Relaxed structures from a DFT study of a free-standing 0.81 nm diameter [100] nanowire of IrSi (Pnma); 20 atoms per repeat

They can include metastable forms, forms that only their symmetry keeps from distorting, and reference structures, such as a clean host or a free molecule. Many lattices were held, and may come from another functional.

A wire (10 Ir and 10 Si atoms), relaxed in PBEsol:
20
Lattice="5.5489 0 0 0 19.2 0 0 -9.6 16.6277" pbc="T F F"
Si 4.456 4.706 5.226
Si 1.213 4.719 5.522
Ir 2.876 6.22 6.324
Ir 2.879 3.293 6.441
Ir 0.006 6.432 6.72
Ir 0.033 3.049 6.789
Si 3.835 1.519 7.614
Si 3.901 7.926 7.634
Si 4.241 4.746 7.879
Si 1.706 6.481 8.326
Si 1.647 3.094 8.539
Ir 5.483 1.585 9.267
Ir 0.121 8.019 9.296
Ir 2.571 1.214 9.486
Ir 2.814 8.034 9.686
Ir 2.679 4.815 9.849
Ir 5.46 4.449 9.948
Si 4.376 6.487 10.353
Si 3.907 2.733 10.539
Si 1.252 6.478 10.841

A wire (10 Ir and 10 Si atoms), relaxed in r2SCAN:
20
Lattice="5.5489 0 0 0 19.2 0 0 -9.6 16.6277" pbc="T F F"
Si 4.471 4.664 5.23
Si 1.206 4.675 5.524
Ir 2.885 6.168 6.324
Ir 2.875 3.233 6.423
Ir 0.042 6.446 6.666
Ir 0.008 3.044 6.849
Si 3.83 8.023 7.368
Si 3.894 1.627 7.863
Si 4.245 4.823 7.86
Si 1.723 3.092 8.443
Si 1.657 6.532 8.418
Ir 5.478 8.081 9.03
Ir 2.592 8.477 9.224
Ir 0.123 1.657 9.526
Ir 2.66 4.887 9.83
Ir 2.838 1.678 9.93
Ir 5.427 5.28 9.92
Si 3.915 7.042 10.415
Si 4.394 3.266 10.496
Si 1.245 3.308 10.939
